{"compound": "Nb2Ni2Zn3", "space_group": "C2/m", "system": "-2% uniaxial strain along [010]", "method": "PBEsol", "near-Fermi-level density of states (DOS, window half-width ≈ 0.2 eV) [states/eV per atom]": 0.655, "energy relative to the unstrained structure [meV atom⁻¹]": 2.176, "axial stress under uniaxial loading (tensile positive) [GPa]": -2.350}
{"compound": "Pd5AuBi4", "space_group": "Immm", "system": "at 4 GPa", "method": "PBEsol", "near-Fermi-level density of states (DOS, window half-width ≈ 0.2 eV) [states/eV per atom]": 0.434}
{"compound": "V7Rh", "space_group": "I4/mmm", "system": "-3% biaxial strain in (001), no Poisson relaxation", "method": "r2SCAN", "remark": "doubtful: the average over energy may be far from the value at the Fermi level itself, and can even change the other way", "near-Fermi-level density of states (DOS, window half-width ≈ 0.2 eV) [states/eV per atom]": 0.784}
{"compound": "Ca2Co3Zn", "space_group": "R-3m", "system": "on the lattice of Ca2Rh3Zn", "method": "r2SCAN", "near-Fermi-level density of states (DOS, window half-width ≈ 0.2 eV) [states/eV per atom]": 0.522, "spin polarisation near the Fermi level [%]": -25.35, "largest single-site spin moment (m_max) [μ_B]": 1.615}
{"compound": "WSn4C5", "space_group": "P3m1", "method": "rMS-RPBEl", "near-Fermi-level density of states (DOS, window half-width ≈ 0.2 eV) [states/eV per atom]": 0.253}
{"compound": "Mg2Ni3Si", "space_group": "R-3m", "system": "uniaxial [0001] strain of -1%", "method": "PBEsol", "near-Fermi-level density of states (DOS, window half-width ≈ 0.2 eV) [states/eV per atom]": 0.378, "energy relative to the unstrained structure [meV atom⁻¹]": 1.015, "axial stress under uniaxial loading (tensile positive) [GPa]": -2.499}
{"compound": "Rb2NbBr2I4", "space_group": "C2/m", "system": "uniaxial [100] strain of +1.5%", "method": "PBEsol", "near-Fermi-level density of states (DOS, window half-width ≈ 0.2 eV) [states/eV per atom]": 0.988}
{"compound": "SrInAs", "space_group": "P-6m2", "method": "LDA", "near-Fermi-level density of states (DOS, window half-width ≈ 0.2 eV) [states/eV per atom]": 0.398, "average Fermi velocity [10⁵ m/s]": 5.810}
{"compound": "RuPt4Ni3", "space_group": "I4/mmm", "method": "WC", "near-Fermi-level density of states (DOS, window half-width ≈ 0.2 eV) [states/eV per atom]": 1.645, "spin polarisation near the Fermi level [%]": -34.29, "largest single-site spin moment (m_max) [μ_B]": 0.594}
{"compound": "SrPd5Ga2", "space_group": "Immm", "system": "(100) biaxial strain, ε = +2.4%", "method": "HSE06", "near-Fermi-level density of states (DOS, window half-width ≈ 0.2 eV) [states/eV per atom]": 0.251, "energy relative to the unstrained structure [meV atom⁻¹]": 9.722, "average in-plane stress (tensile positive) [GPa]": 3.378}
{"compound": "Au2NbSe", "space_group": "R-3m", "method": "r2SCAN", "near-Fermi-level density of states (DOS, window half-width ≈ 0.2 eV) [states/eV per atom]": 0.598, "average Fermi velocity [10⁵ m/s]": 3.694}
{"compound": "GeSi6C", "space_group": "Amm2", "system": "[001] axis strained by +1.5%, remaining dimensions unchanged", "method": "MVS", "near-Fermi-level density of states (DOS, window half-width ≈ 0.2 eV) [states/eV per atom]": 0.043}